{"compound": "monoclinic CsSiH", "space_group": "P21/m, #11", "method": "DFT-r2SCAN", "electron effective mass [electron masses]": 0.33}
{"compound": "orthorhombic ordered CdS0.25Se0.75", "space_group": "Pmm2, #25", "method": "PBEsol+D3(BJ)", "electron effective mass [electron masses]": 0.06}
{"compound": "CaPO3", "space_group": "R-3", "method": "DFT-PBEsol", "electron effective mass [electron masses]": 0.45}
{"compound": "monoclinic ordered Cs0.5Na0.5O", "space_group": "C2/c, #15", "method": "DFT-HSE06", "electron effective mass [electron masses]": 0.82}
{"compound": "trigonal Sr3Al3Si2VO14", "space_group": "P321, #150", "method": "mBJ", "remark": "doubtful", "electron effective mass [electron masses]": 4.09}
{"compound": "monoclinic C6H6IP", "space_group": "P21/m, #11", "system": "uniaxial [010] strain of -0.8%", "method": "rVV10", "electron effective mass [electron masses]": 1.18}
{"compound": "C20H13Br2P", "space_group": "P-1", "method": "HSE06+D3", "electron effective mass [electron masses]": 2.26}
{"compound": "rhombohedral SrLa2SnO6", "space_group": "R-3, #148", "system": "in the CaLa2SnO6 lattice", "method": "DFT (LDA)", "electron effective mass [electron masses]": 0.60}
{"compound": "α-carbon tetrafluoride", "space_group": "C2/c, #15", "system": "pressure: 4 GPa", "method": "r²SCAN+D3(BJ)", "electron effective mass [electron masses]": 0.65}
{"compound": "rhombohedral Zn2HfSiO6", "space_group": "R3, #146", "method": "DFT-PBEsol", "electron effective mass [electron masses]": 0.36}
{"compound": "rhombohedral Na5AgAs2", "space_group": "R-3m, #166", "method": "DFT-PBEsol", "electron effective mass [electron masses]": 0.12}
{"compound": "Lu3O4I", "space_group": "P4/mmm", "method": "DFT-r2SCAN", "electron effective mass [electron masses]": 0.78}
{"compound": "tetragonal ordered MgSe0.8Te0.2", "space_group": "I4/mmm, #139", "method": "WC", "electron effective mass [electron masses]": 0.32}
{"compound": "RbKCu2C4", "space_group": "P-4m2", "system": "at 2 GPa", "method": "rSCAN", "electron effective mass [electron masses]": 0.36}
{"compound": "rhombohedral Pt3PdS8", "space_group": "R-3m, #166", "method": "DFT (LDA)", "electron effective mass [electron masses]": 0.34}
{"compound": "tetragonal K2CdGeSe4", "space_group": "I-4, #82", "method": "DFT-PBEsol", "electron effective mass [electron masses]": 0.26}